{"formula": "Pt1 S2 Se2 Zr1", "case": "2D form, isotropic in-plane strain of -0.75%", "xc": "LDA", "theoretical VBM–CBM gap [eV]": 0.44}
{"formula": "Co2 Pd1 Pt1 Si2", "sg": "P-4m2", "case": "+4.5% strain applied along the [001] axis", "xc": "PBE", "theoretical VBM–CBM gap [eV]": 0.00}
{"formula": "As1 Ga1 In1 P1", "sg": "R3m", "case": "+1.5% strain applied along the [0001] axis", "xc": "HSEsol", "theoretical VBM–CBM gap [eV]": 0.53}
{"formula": "Al1 As4 Ga3", "sg": "Cm", "case": "+3% strain applied along the [001] axis", "observed": "Ga0.75Al0.25As (alloy, F-43m): band gap 1.81 eV (film, 300 K, direct, reflectivity)", "xc": "HSE06@PBE", "theoretical VBM–CBM gap [eV]": 1.29}